Calculated properties

formula  space group  case  method  remark  work function φ [eV]
Au₂Cu (001)  I4/mmm, #139  film 22.9 angstroms in thickness  hybrid DFT (HSE06)  doubtful: the k-mesh, or the interpolation on it, may be too coarse  4.9
Mn₂Co₃Al (010)  Cmmm, #65  film 11.9 angstroms in thickness  r²SCAN+rVV10  -  4.8